DFT results

Sc2Ge [I4/mmm]; DFT (r2SCAN); net magnetization: 0.2 μB per atom
TiRuO4 [P21/c]; DFT (r2SCAN); highest magnetic moment on any atom: 0.98 μ_B; net magnetization: 0.00 T; min(E_non-FM) − EFM: -162.7 meV per magnetic atom
Gd2RuO5 [Pnma]; DFT (r2SCAN); shear modulus: 54 GPa; modulus of elasticity: 144 GPa
NiSc2SbO6 [R-3]; r2SCAN+U+rVV10; volumetric mass density: 4.90 g/cc; energy above the lowest-energy combination of other phases: 84 meV/atom
Ca3Cu8O11 [P2/m]; r2SCAN+U; net magnetization: 0.0 μB per atom
Ca4HfAs4 [C2/c]; r2SCAN+rVV10; E_form: -1.4 eV atom⁻¹
Cu4TaO4 [P21/c]; DFT (r2SCAN); net magnetization: 0.0 μB per atom
Ra3SrSi2O8 [P-3m1]; DFT (r2SCAN); first-step mass uptake from ice: 7.6 %